First-principles data

At the MS1 level, Pd5PtCu4 in P2/m (remark: doubtful: it includes the strain energy of another functional's geometry) shows an energy of mixing from Pt3Cu2 and Pd3Cu2 in the R-3m structure of -2.966 meV/atom.